Computed values

* tetragonal YAg₂ (space group I4/mmm): PBE a 3.750 angstrom, lattice parameter c 9.262 angstrom, calculated density 7.766 g/cc, mean distance to the closest neighbouring atom 3.046 angstrom, shortest center-to-vertex distance in the Y coordination polyhedron 3.059 angstrom, largest Y–ligand distance in the first coordination shell 3.083 angstrom [experiment: a = 3.701, c = 9.201 Å (MoSi2 type)]
* triclinic SiPCl (space group P1), -1.6% uniaxial strain along [001]: r2SCAN+D3(BJ) a 5.448 angstrom, length of lattice vector b 5.448 angstrom, lattice parameter c 6.065 angstrom, calculated density 2.019 g/cc, mean distance to the closest neighbouring atom 2.074 angstrom, shortest center-to-vertex distance in the Si coordination polyhedron 2.050 angstrom
* Ru5Co (space group P-3m1): PBE a 2.704 angstrom, lattice parameter c 25.27 angstrom, calculated density 11.71 g/cc, mean distance to the closest neighbouring atom 2.608 angstrom, shortest center-to-vertex distance in the Co coordination polyhedron 2.565 angstrom, largest Co–ligand distance in the first coordination shell 2.704 angstrom
* orthorhombic CaMgAsI (space group Pmm2), +1.5% biaxial strain in the (001) plane: PBEsol a 4.566 angstrom, length of lattice vector b 4.784 angstrom, lattice parameter c 6.603 angstrom, calculated density 3.065 g/cc, mean distance to the closest neighbouring atom 2.731 angstrom, shortest center-to-vertex distance in the I coordination polyhedron 3.066 angstrom
* Zn2NiO3 (space group P-3m1), -2% biaxial strain in the (0001) plane: PBE a 2.979 angstrom, lattice parameter c 7.545 angstrom, calculated density 6.801 g/cc, mean distance to the closest neighbouring atom 2.125 angstrom, shortest center-to-vertex distance in the Zn coordination polyhedron 2.139 angstrom, largest Zn–ligand distance in the first coordination shell 2.142 angstrom
* MgCoGeO4 (space group Imma), +0.5% biaxial strain in the (010) plane: PBEsol a 5.900 angstrom, length of lattice vector b 5.854 angstrom, lattice parameter c 8.376 angstrom, calculated density 5.049 g/cc, mean distance to the closest neighbouring atom 1.931 angstrom, shortest center-to-vertex distance in the O coordination polyhedron 1.864 angstrom
* Hf3ZrS3Se5 (space group P3m1): PBE+D3(BJ) a 3.677 angstrom, lattice parameter c 23.79 angstrom, calculated density 6.661 g/cc, mean distance to the closest neighbouring atom 2.606 angstrom, shortest center-to-vertex distance in the Se coordination polyhedron 2.673 angstrom, largest Se–ligand distance in the first coordination shell 2.674 angstrom
* orthorhombic BiIr₂NbS₈ (space group Pmn2₁), +2% biaxial strain in the (001) plane: r2SCAN+D3(BJ) a 3.642 angstrom, length of lattice vector b 12.29 angstrom, lattice parameter c 11.26 angstrom, calculated density 6.214 g/cc, mean distance to the closest neighbouring atom 2.423 angstrom, shortest center-to-vertex distance in the S coordination polyhedron 2.309 angstrom
* orthorhombic NbW₃C₂N₂ (space group Pmm2), +1% biaxial strain in the (001) plane: r2SCAN a 2.956 angstrom, length of lattice vector b 5.744 angstrom, lattice parameter c 5.027 angstrom, calculated density 13.55 g/cc, mean distance to the closest neighbouring atom 2.189 angstrom, shortest center-to-vertex distance in the C coordination polyhedron 2.154 angstrom
* HfZrCrN3 (space group I4mm): PBE a 3.182 angstrom, lattice parameter c 13.32 angstrom, calculated density 8.956 g/cc, mean distance to the closest neighbouring atom 2.133 angstrom
* rhombohedral ordered CdI₁.₅Cl₀.₅ (space group R3̄m), +0.8% biaxial strain in the (0001) plane: PBE+D3(BJ) a 8.357 angstrom, lattice parameter c 20.16 angstrom, calculated density 5.238 g/cc, mean distance to the closest neighbouring atom 2.885 angstrom, shortest center-to-vertex distance in the I coordination polyhedron 2.974 angstrom, largest I–ligand distance in the first coordination shell 2.981 angstrom
* monoclinic SrZrCo₄As₄ (space group C2/m), no spin: PBEsol a 10.70 angstrom, length of lattice vector b 3.899 angstrom, lattice parameter c 7.823 angstrom, calculated density 7.787 g/cc, mean distance to the closest neighbouring atom 2.413 angstrom
* orthorhombic IrCoAl₄ (space group Cmmm), -0.75% uniaxial strain along [100]: PBEsol a 5.377 angstrom, length of lattice vector b 8.395 angstrom, lattice parameter c 4.177 angstrom, calculated density 6.324 g/cc, mean distance to the closest neighbouring atom 2.473 angstrom, shortest center-to-vertex distance in the Ir coordination polyhedron 2.492 angstrom
* orthorhombic RhCuAl₄ (space group Cmmm): r2SCAN a 5.449 angstrom, length of lattice vector b 8.483 angstrom, lattice parameter c 4.250 angstrom, calculated density 4.638 g/cc, mean distance to the closest neighbouring atom 2.521 angstrom, shortest center-to-vertex distance in the Al coordination polyhedron 2.521 angstrom
* monoclinic MgZn₅O₆ (space group Cm), -3% uniaxial strain along [100]: PBEsol a 11.47 angstrom, length of lattice vector b 3.284 angstrom, lattice parameter c 7.725 angstrom, calculated density 5.268 g/cc, mean distance to the closest neighbouring atom 1.966 angstrom, shortest center-to-vertex distance in the Zn coordination polyhedron 1.964 angstrom
* orthorhombic DyCo₂AsP (space group Cmcm): PBE a 3.935 angstrom, length of lattice vector b 11.67 angstrom, lattice parameter c 6.904 angstrom